Task: estimate the PET-OMat-S (machine-learned potential) result for Si3NbN4 in #221.
Answer: lowest optical phonon at the zone centre (negative if imaginary) -372.9 cm⁻¹

Task: estimate the LDA result for GeO2 in I41/amd.
Answer: lowest optical phonon at the zone centre (negative if imaginary) 202.0 cm⁻¹